DFT results

Task: estimate the HSE06 result for a V_O + NH complex near the a-HfO2/a-SiO2 interface (0.3 Å deep in a-HfO2, measured from interface 1) (remark: one site in one model; this method missed its lab check).
Answer: (+2/0) charge transition level above the VBM of amorphous HfO2 1.11 eV

Task: estimate the HSE06 result for hydrogen interstitial close to the amorphous HfO2/amorphous Al2O3 interface (5.8 Å from interface 1 in a-HfO2, bonded to 1 O for q = +1 and to 3 Hf for q = -1) (remark: one site in one model; a metastable level; the H stays a proton, with its electrons on the stack's own atoms; this method missed its lab check).
Answer: (+1/0) charge transition level above the VBM of amorphous HfO2 4.86 eV, (+1/0) charge transition level below the CBM of amorphous HfO2 0.69 eV, (+1/0) charge transition level above the VBM of amorphous Al2O3 5.04 eV and (+1/0) charge transition level below the CBM of amorphous Al2O3 0.40 eV